Computed values

AuBi$_4$Pd$_3$Sr$_2$ in P-4m2
functional: r2SCAN+rVV10
NN Pd–Bi separation: 2.68 Å
NN Au–Bi separation: 2.82 Å
NN Sr–Pd separation: 3.55 Å

F$_5$PuRb in C2/c
functional: DFT (r2SCAN)
NN Pu–F separation: 2.10 Å
NN Rb–F separation: 2.76 Å

NaAgUSe3 in Cmcm
functional: r2SCAN+rVV10
NN Ag–Se separation: 2.57 Å
NN U–Se separation: 2.86 Å
NN Na–Se separation: 3.05 Å

Heusler LiNi$_2$Sn
functional: DFT (r2SCAN)
NN Li–Ni separation: 2.57 Å
NN Ni–Sn separation: 2.57 Å